First-principles data

We ran r²SCAN on the (010) surface plane of Hg3Zn2Te5 [Imm2] (11.2 Å slab) and found that its electron affinity is 4.04 eV.